Simulation summary

| crystal | space group | functional | volume [Å³/atom] |
|---|---|---|---|
| BiSbTe3 | R3m | PBE+D3(BJ) | 32.4 |